orthorhombic GeTe (space group #31), start: r²SCAN | derived from G0W0@r2SCAN | distance of the one-shot GW band gap from 0.95 eV 0.37 eV
rhombohedral Y2CBr2 (space group #166), start: r²SCAN | derived from G0W0@r2SCAN | distance of the one-shot GW band gap from 0.95 eV 0.87 eV